Calculations on trigonal Ga₇YP₈ (#156) with DFT (PBEsol) yield a formation energy per atom of -0.43 eV/atom.